GdNi2O4 (Fd-3m) was studied in r2SCAN, where its centre of the filled O p states equals -3.80 eV.